clean molybdenum (110) surface, MoCl5 adsorbed on a full inhibitor layer of ethanethiol (bound by EtSH → C2H5S* + ½ H2; 5.9 per nm²), 1.54 nm² periodic slab model by optB88-vdW//r2SCAN+rVV10 (remark: not checked against measurements; the adsorbed precursor is ionized, so this holds only at about one per cell) -> molecular adsorption energy, E(surface + molecule) − E(surface) − E(molecule) -2.36 eV
silanol-terminated SiO2(101) in the α-cristobalite structure, αOH = 4.9 OH/nm² (single silanols only), reaction O-SiMe2(NMe2)* + N2H4 → O-SiMe2(NHNH2)* + HNMe2 (co-reactant's ligand exchange; following O-H* + SiMe2(NMe2)2 → O-SiMe2(NMe2)* + HNMe2; the grafted Si is bonded to one O of the surface), 1.63 nm² simulation cell by r2SCAN+rVV10 (remark: this method missed its lab check on barriers; a higher saddle may lie on the way) -> activation energy with respect to the adsorbed reactant 1.29 eV, relative energy of the transition state (zero = separated reactants) 0.41 eV, reverse activation energy from the adsorbed products 0.55 eV
TiN(111) surface with a full O monolayer at bulk-continuation N sites, one in three O present as O-H, reaction O-H* + AlMe3 → O-AlMe2* + CH4 (AlMe3 = trimethylaluminium), 10 Pa gas pressure, 0.93 nm² cell by transition-state theory on r2SCAN+rVV10 (remark: this method missed its lab check on sticking probabilities) -> log10 of the net rate per site in s⁻¹ at 150 °C, ignoring competing reactions 4.5, log10 of the net rate per site in s⁻¹ at 250 °C, ignoring competing reactions 4.4, log10 of the net rate per site in s⁻¹ at 350 °C, ignoring competing reactions 4.4, log10 of the net rate per site in s⁻¹ at 450 °C, ignoring competing reactions 4.4
Cl-terminated Ge(001)-(2×1), reaction SiCl2(g) + Cl* → SiCl3* (insertion in a surface bond) at a surface Ge atom, 2.56 nm² simulation cell by ωB97M-V//r2SCAN+rVV10 (remark: not checked against measurements) -> activation energy with respect to the adsorbed reactant 0.24 eV, relative energy of the transition state (zero = separated reactants) -0.07 eV, reverse barrier height Eb,rev 2.03 eV, ΔE‡_overall, largest rise from any state to a subsequent one 0.24 eV
isolated silver adatom on an unsupported 2H-WS2 monolayer by dielectric-dependent range-separated hybrid r2SCAN (remark: such values missed their lab check) -> (0/+) CTL above the VBM 1.46 eV, (0/+) CTL below the CBM 1.47 eV, defect level ε(+1/0) with respect to the vacuum level -4.97 eV
gas-phase dissociative electron attachment e⁻ + Co(allyl)(CO)2 → Co(CO)2⁻ + allyl by ωB97M-V//ωB97X-D3(BJ) (remark: not checked against measurements; the double hybrid and the other functionals disagree; a ground state's spin is unsure; spin-contaminated) -> thermochemical reaction threshold ΔE(0 K) 1.69 eV
O vacancy near the amorphous Al2O3/amorphous In3GaZn2O8 interface, 2.3 Å deep in the a-In3GaZn2O8 layer measured from interface 1, bonded to 2 Ga and 1 Zn by HSE06 hybrid DFT (remark: one site in one model) -> total spin magnetization in charge state 0 0.00 Bohr magnetons, shortest distance between neighboring atoms across the vacancy, Ga-Zn, charge state 0 2.50 Å
rutile SnO2 (P42/mnm), Ga on Sn's site, charge 0, spin 1/2, about C2v symmetry, nucleus: Ga with 6 O at 1.90 to 2.20 Å, part of the defect, 2.2 Å from the atom with the most spin by HSE06 hybrid DFT -> ⁶⁹Ga quadrupole coupling constant -10.3 MHz, ηQ 0.05, atomic spin population (Voronoi partitioning) -0.006 electrons, spin-up minus spin-down s occupation in the atom's PAW sphere -0.002 electrons, local p-channel spin population (PAW-sphere projection) -0.004 electrons, Nd↑ − Nd↓ in the atom's PAW sphere -0.002 electrons